{"compound": "gas-phase ion-pair formation e⁻ + EtCOOH → C2H5⁺ + HOCO⁻ + e⁻", "system": "parent molecule: propionic acid", "method": "r2SCAN-D4//ωB97X-D3(BJ)", "remark": "not checked against measurements", "thermochemical threshold energy at 0 K [eV]": 10.71}
{"compound": "the gas-phase dissociative ionization e⁻ + RuH2Cl2 → RuHCl2 + H⁺ + 2 e⁻", "method": "CCSD(T)//ωB97X-D3(BJ)", "remark": "not checked against measurements", "thermochemical threshold energy at 0 K [eV]": 16.06}
{"compound": "gas-phase dissociative ionization e⁻ + SnMe2(tBu) → SnMe(tBu) + CH3⁺ + 2 e⁻", "method": "B2GP-PLYP-D3(BJ)//ωB97X-D3(BJ)", "remark": "not checked against measurements", "thermochemical threshold energy at 0 K [eV]": 11.43}
{"compound": "the gas-phase dissociative ionization e⁻ + In(SiMe3)Cl2 → In(SiMe3)Cl⁺ (rearranged) + Cl + 2 e⁻", "method": "r2SCAN-D4//ωB97X-D3(BJ)", "remark": "not checked against measurements", "thermochemical threshold energy at 0 K [eV]": 9.08}
{"compound": "gas-phase dissociative ionization e⁻ + SnCl4(PMe3) → SnCl3(PMe3)⁺ + Cl + 2 e⁻", "method": "ωB97M-V//ωB97X-D3(BJ)", "remark": "not checked against measurements", "thermochemical threshold energy at 0 K [eV]": 9.64}
{"compound": "gas-phase dissociative ionization e⁻ + Se(iPr)Cl → Se(iPr) + Cl⁺ + 2 e⁻", "method": "PBE0-D3(BJ)//ωB97X-D3(BJ)", "remark": "not checked against measurements", "thermochemical threshold energy at 0 K [eV]": 15.72}
{"compound": "gas-phase ion-pair formation e⁻ + SnCl3(NEtMe) → SnCl3⁻ + NEtMe⁺ (rearranged) + e⁻", "method": "r2SCAN-D4//ωB97X-D3(BJ)", "remark": "not checked against measurements", "thermochemical threshold energy at 0 K [eV]": 3.58}
{"compound": "gas-phase EI fragmentation pathway ZrCl₃(O₂CH) + e⁻ → [ZrCl₃]⁺ + O₂CH + 2e⁻", "method": "ωB97M-V//ωB97X-D3(BJ)", "remark": "not checked against measurements", "thermochemical threshold energy at 0 K [eV]": 13.18}
{"compound": "reaction MoOCl(g) + e⁻ → MoO(g) + Cl⁻(g)", "method": "PBE0-D3(BJ)//ωB97X-D3(BJ)", "remark": "not checked against measurements", "thermochemical threshold energy at 0 K [eV]": 1.14}
{"compound": "gas-phase dissociative ionization e⁻ + SiMe2(tBu) → SiMe2⁺ + tBu + 2 e⁻", "method": "PBE0-D3(BJ)//ωB97X-D3(BJ)", "remark": "not checked against measurements", "thermochemical threshold energy at 0 K [eV]": 9.89}
{"compound": "dissociative ionization of gaseous CF₃CH₂CHF₂ by electron impact to give CHF₂CH₂ + CF₃⁺ + 2 e⁻", "system": "parent molecule: 1,1,1,3,3-pentafluoropropane", "method": "PBE0-D3(BJ)//ωB97X-D3(BJ)", "thermochemical threshold energy at 0 K [eV]": 13.14}
{"compound": "reaction OsS₂(g) + e⁻ → OsS⁺(g) + S(g) + 2e⁻", "method": "ωB97M-V//ωB97X-D3(BJ)", "remark": "not checked against measurements; a ground state's spin is unsure", "thermochemical threshold energy at 0 K [eV]": 13.12}
{"compound": "the gas-phase dissociative electron attachment e⁻ + W(NH3) → W⁻ + NH3", "method": "r2SCAN-D4//ωB97X-D3(BJ)", "remark": "not checked against measurements", "thermochemical threshold energy at 0 K [eV]": -0.08}
{"compound": "gas-phase dissociative electron attachment e⁻ + PdCp(NH2) → Pd(NH2)⁻ + Cp", "method": "r2SCAN-D4//ωB97X-D3(BJ)", "remark": "not checked against measurements", "thermochemical threshold energy at 0 K [eV]": 1.19}
{"compound": "gas-phase dissociative electron attachment e⁻ + AlEt2Cl → AlEtCl⁻ + C2H5", "method": "CCSD(T)//ωB97X-D3(BJ)", "remark": "not checked against measurements", "thermochemical threshold energy at 0 K [eV]": 1.67}
{"compound": "gas-phase dissociative ionization e⁻ + LaH(OMe)2 → LaH(OMe) + OCH3⁺ (rearranged) + 2 e⁻", "method": "CCSD(T)//ωB97X-D3(BJ)", "remark": "not checked against measurements", "thermochemical threshold energy at 0 K [eV]": 11.98}
{"compound": "the gas-phase dissociative ionization e⁻ + TaCl5(NMe3) → TaCl4(NMe3) + Cl⁺ + 2 e⁻", "method": "B2GP-PLYP-D3(BJ)//ωB97X-D3(BJ)", "remark": "not checked against measurements", "thermochemical threshold energy at 0 K [eV]": 16.49}
{"compound": "reaction GaCl₃(OH₂)(g) + e⁻ → GaCl₂(OH₂)⁺(g) + Cl(g) + 2e⁻", "method": "ωB97M-V//ωB97X-D3(BJ)", "remark": "not checked against measurements", "thermochemical threshold energy at 0 K [eV]": 11.28}
{"compound": "dissociative attachment of a free electron to SiClBrI (gas phase, products SiClBr⁻ and I)", "method": "CCSD(T)//ωB97X-D3(BJ)", "remark": "not checked against measurements", "thermochemical threshold energy at 0 K [eV]": 0.01}
{"compound": "reaction GaCl₂(NSi₂H₆)(g) + e⁻ → GaCl(NSi₂H₆)⁺(g) + Cl(g) + 2e⁻", "method": "PBE0-D3(BJ)//ωB97X-D3(BJ)", "remark": "not checked against measurements", "thermochemical threshold energy at 0 K [eV]": 11.53}
{"compound": "process C₆F₁₄(g) + e⁻ → CF₃CF₂CF₂CF₂CF₂CF₂(g) + F⁺(g) + 2e⁻", "system": "parent molecule: perfluorohexane", "method": "PBE0-D3(BJ)//ωB97X-D3(BJ)", "thermochemical threshold energy at 0 K [eV]": 22.53}
{"compound": "electron-induced heterolytic cleavage RhF₂(OH) → RhF(OH)⁺ + F⁻ in the gas phase", "method": "CCSD(T)//ωB97X-D3(BJ)", "remark": "not checked against measurements", "thermochemical threshold energy at 0 K [eV]": 9.63}
{"compound": "reaction GeOI(g) + e⁻ → GeI⁺(g) + O(g) + 2e⁻", "method": "B2GP-PLYP-D3(BJ)//ωB97X-D3(BJ)", "remark": "not checked against measurements", "thermochemical threshold energy at 0 K [eV]": 11.21}
{"compound": "gas-phase dissociative ionization e⁻ + Ru(OMe)3 → Ru(OMe)2⁺ + OCH3 + 2 e⁻", "method": "ωB97M-V//ωB97X-D3(BJ)", "remark": "not checked against measurements; a ground state's spin is unsure", "thermochemical threshold energy at 0 K [eV]": 10.45}
{"compound": "the gas-phase dissociative ionization e⁻ + Ga(CH2Ph)Cl2 → GaCl2 + CH2Ph⁺ + 2 e⁻", "method": "ωB97M-V//ωB97X-D3(BJ)", "remark": "not checked against measurements", "thermochemical threshold energy at 0 K [eV]": 9.83}
{"compound": "the gas-phase ion-pair formation e⁻ + Ru(CO)(PF3) → Ru(CO)⁺ + PF3⁻ + e⁻", "method": "ωB97M-V//ωB97X-D3(BJ)", "remark": "not checked against measurements; unsure, as CCSD(T) disagrees; a ground state's spin is unsure", "thermochemical threshold energy at 0 K [eV]": 9.26}
{"compound": "electron-induced heterolytic cleavage WHCl → WH⁺ + Cl⁻ in the gas phase", "method": "B2GP-PLYP-D3(BJ)//ωB97X-D3(BJ)", "remark": "not checked against measurements", "thermochemical threshold energy at 0 K [eV]": 8.83}
{"compound": "the gas-phase ion-pair formation e⁻ + InHMe → InH⁺ + CH3⁻ + e⁻", "method": "r2SCAN-D4//ωB97X-D3(BJ)", "remark": "not checked against measurements", "thermochemical threshold energy at 0 K [eV]": 9.12}
{"compound": "electron-induced heterolytic cleavage TiCl₄(PH₃) → TiCl₃(PH₃)⁺ + Cl⁻ in the gas phase", "method": "B2GP-PLYP-D3(BJ)//ωB97X-D3(BJ)", "remark": "not checked against measurements", "thermochemical threshold energy at 0 K [eV]": 7.19}
{"compound": "dissociative electron attachment to gas-phase BH(OH) producing BH⁻ and OH", "method": "r2SCAN-D4//ωB97X-D3(BJ)", "remark": "not checked against measurements", "thermochemical threshold energy at 0 K [eV]": 5.45}
{"compound": "gas-phase EI fragmentation pathway CF₃CHFCHF₂ + e⁻ → [CF₃CHF]⁺ + CHF₂ + 2e⁻", "system": "parent molecule: 1,1,1,2,3,3-hexafluoropropane", "method": "PBE0-D3(BJ)//ωB97X-D3(BJ)", "thermochemical threshold energy at 0 K [eV]": 13.38}
{"compound": "process ZrOF₂(g) + e⁻ → ZrOF(g) + F⁺(g) + 2e⁻", "method": "ωB97M-V//ωB97X-D3(BJ)", "remark": "not checked against measurements", "thermochemical threshold energy at 0 K [eV]": 24.00}